{"compound": "Cs2ScO6Cl", "space_group": "Fm-3m", "method": "MACE-MPA-0 (machine-learned potential)", "formation energy [eV atom⁻¹]": -0.74}
{"compound": "RbTlSe", "space_group": "No. 160", "method": "hybrid DFT (HSE06)", "elastic modulus C13 [GPa]": 11.11, "elastic modulus C33 [GPa]": 19.62, "elastic modulus C44 [GPa]": 8.17, "Poisson's ratio (Hill)": 0.298, "polycrystalline longitudinal sound velocity [km/s]": 2.010, "shear sound speed (polycrystalline) [km/s]": 1.077}
{"compound": "ZnSiAs2", "space_group": "No. 33", "method": "DFT (PBEsol)", "highest phonon frequency at q = 0 for the cell used in the calculation [1/cm]": 401.5}
{"compound": "VGe2W3", "space_group": "No. 123", "method": "rev-vdW-DF2", "formation energy [eV atom⁻¹]": 0.29}
{"compound": "β-MoGe2", "space_group": "No. 139", "system": "-0.8% axial strain in the [001] direction", "method": "SevenNet-0 (machine-learned potential)", "lowest optical-branch frequency at the BZ center (negative for an imaginary mode) [1/cm]": 91.89}
{"compound": "ScTiZn4Al2", "space_group": "P4/mmm", "method": "DFT (r2SCAN)", "formation energy [eV atom⁻¹]": -0.20}
{"compound": "Mg3InN", "space_group": "Pm-3m", "method": "DFT (LDA)", "remark": "without LO-TO splitting", "maximum zone-center phonon frequency (no LO-TO splitting) [1/cm]": 451}
{"compound": "In2Se2BrI", "space_group": "No. 8", "method": "r²SCAN+D3(BJ)", "m_e* [m_e]": 0.21}
{"compound": "Cu4SnSiS6", "space_group": "No. 8", "system": "under biaxial strain of -1.2% in the (001) plane", "method": "DFT (r2SCAN)", "remark": "without LO-TO splitting", "maximum zone-center phonon frequency (no LO-TO splitting) [1/cm]": 533}
{"compound": "NaAuF6", "space_group": "No. 148", "method": "r²SCAN+D3(BJ)-ATM", "hole conductivity effective mass (directional harmonic mean) [m_e]": 3.698}
{"compound": "RbMgAsBrCl5", "space_group": "No. 1", "method": "PET-OMat-S (machine-learned potential)", "G_Hill [GPa]": 6.57, "isotropic Young's modulus in the Voigt–Reuss–Hill (VRH) scheme [GPa]": 17.22, "highest phonon frequency at q = 0 for the cell used in the calculation [1/cm]": 297.4, "ΔE_mix vs. P312 RbMgAsCl6 and P312 RbMgAsBr6 [meV per atom]": -0.496, "Poisson's ratio (Hill)": 0.311, "polycrystalline longitudinal sound velocity [km/s]": 3.055}
{"compound": "Sn2TaNbO7", "space_group": "No. 8", "system": "+1% axial strain in the [001] direction", "method": "DFT (PBEsol)", "E(ε) − E(0) [meV per atom]": 0.380, "tension-positive uniaxial stress [GPa]": 0.851}
{"compound": "YCuOSe", "space_group": "P4/nmm", "method": "SevenNet-l3i5 (machine-learned potential)", "mean atomic volume [Å3/atom]": 16.7}
{"compound": "SnW4S3Se7", "space_group": "No. 156", "method": "r²SCAN+rVV10", "calculated bandgap energy [eV]": 0.00}
{"compound": "B2CSe", "space_group": "I-42d", "method": "DFT (PBEsol)", "bulk modulus B_0 [GPa]": 199}
{"compound": "VFeIrNi", "space_group": "P-1", "method": "SevenNet-l3i5 (machine-learned potential)", "mean atomic volume [Å3/atom]": 12.3}